| formula | symmetry | method | theoretical bandgap energy [eV] |
|---|---|---|---|
| CsRbK<sub>4</sub>I<sub>6</sub> | C2/m | HSE12 | 5.1 |
| Al<sub>2</sub>CsAgO<sub>4</sub> | P-6m2 | DFT (r2SCAN) | 0.0 |